HSE06 hybrid DFT predicts that Ca2AuO2I (space group R-3m) has a calculated direct gap E_g,dir of 3.982 eV.
r²SCAN+D3(BJ) predicts that W3Se4Te2 (space group P3m1) (at 3 GPa) has a calculated direct gap E_g,dir of 0.946 eV.
optB86b-vdW predicts that CaBeZn2S4 (space group I-42m) has a calculated direct gap E_g,dir of 2.291 eV.
DFT (PBEsol) predicts that ZnGaNO (space group Pca21, No. 29) (-3% uniaxial strain along [100]) has a calculated direct gap E_g,dir of 1.174 eV.